First-principles data

Within DFT (PBEsol), RuCrCoSi (F-43m) is found to have a net magnetic moment μ of 0.75 μB per atom. Within DFT (PBE), PbFe₂SnO₆ (#123) is found to have a net magnetic moment μ of 0.68 μB per atom. WMn (Cmmm) was studied in DFT (PBEsol), where its net magnetic moment μ equals 0.67 μB per atom. MnZnO₂ (#156) (antiferromagnetic order between adjacent (0001) planes) was studied in PBE+U, where its net magnetic moment μ equals 0.00 μB per atom. Within WC, LiCNi₃ (#221) (at the lattice parameters of MgCNi₃) is found to have a net magnetic moment μ of 0.00 μB per atom. vanadium monocarbide (#225) (at the lattice parameters of NbC) was studied in optB86b-vdW, where its net magnetic moment μ equals 0.00 μB per atom. A 2D sheet of nickel thiophosphate was studied in DFT (PBEsol) (remark: not the ground state), where its net magnetic moment μ equals 0.35 μB per atom. Within DFT (PBE), Fe₂Mo (#194) (remark: doubtful) is found to have a net magnetic moment μ of 0.38 μB per atom.